Simulation summary

At the r2SCAN+rVV10 level, a (01-111)-oriented surface of skippenite (Bi2TeSe2) (Se-terminated, with Bi and Te beneath, from the bulk band edges) shows an electron affinity (EA) of 4.32 eV.

According to r²SCAN, a (011)-oriented surface of RuTiSi (#46) (Si-terminated, with Ti2Ru2 beneath and, on the other side, terminated by 2 Ru, with 2 Si and 2 Ti beneath) has an average surface energy of 2.72 J/m2 and an average tensile surface stress (τ11 + τ22)/2 of 2.7 N/m.